Calculated properties

HI on α-quartz SiO2(0001) with 9.7 geminal silanols per nm², coverage 0.70 per nm², intact | r2SCAN+rVV10 | shortest hydrogen bond (I-H···O, from the adsorbate's H to the acceptor) 2.22 Å | largest change in I-H bond length on adsorption 0.008 Å